Al₃Ti in I4/mmm, No. 139, antisite mixing between the sublattices, D0₂₂, LRO parameter 0.89 (1 = perfect order, 0 = random), FM starting configuration, no lattice vibrations, orientation-averaged by LDA + Kubo-Greenwood on PBEsol geometries (remark: not checked against measurements; relaxed without spin) => single-spin-channel residual resistivity ρ0 (spin parallel to the initial magnetisation) 210 μΩ-cm, residual electrical resistivity of the down-spin subband alone (initial moments taken as spin up) 210 μΩ-cm
NiAl in Pm-3m, No. 221, V randomly substituted for Al, 2.8 per 100 lattice sites, i.e. 6% of the Al sublattice, ferromagnetic initialization, static lattice, directionally averaged by LDA + Kubo-Greenwood on PBEsol geometries => single-spin-channel residual resistivity ρ0 (spin parallel to the initial magnetisation) 83 μΩ-cm, residual electrical resistivity of the down-spin subband alone (initial moments taken as spin up) 75 μΩ-cm
Al₂Ti in Cmmm, No. 65, Ti randomly substituted for Al, 6.2 per 100 lattice sites, i.e. 9% of the Al sublattice, ferromagnetic initialization, static lattice, directionally averaged by r²SCAN + Kubo-Greenwood on PBEsol geometries (remark: this functional tends to overestimate metals' moments; relaxed without spin) => single-spin-channel residual resistivity ρ0 (spin parallel to the initial magnetisation) 280 μΩ-cm, residual electrical resistivity of the down-spin subband alone (initial moments taken as spin up) 250 μΩ-cm
amorphous-phase Ni₆₀Al₁₅C₂₅, rapidly quenched liquid, ferromagnetic starting configuration, no atomic motion by LDA + Kubo-Greenwood on PBEsol geometries (remark: the same calculation in PBEsol missed its lab check on glasses; some light atoms bonded to each other; a learned potential made the glass) => ρ_res of the spin channel aligned with the starting moments alone 370 μΩ-cm, residual resistivity of one spin channel alone, spin antiparallel to the starting moments 370 μΩ-cm
Ru2Al3 in I4/mmm, antisite disorder, long-range order parameter 0.90, where 1 is ordered and 0 random, begun with parallel moments, atoms at rest, averaged over directions by LDA + Kubo-Greenwood on PBEsol geometries (remark: not checked against measurements; relaxed without spin) => single-spin-channel residual resistivity ρ0 (spin parallel to the initial magnetisation) 400 μΩ-cm, residual electrical resistivity of the down-spin subband alone (initial moments taken as spin up) 410 μΩ-cm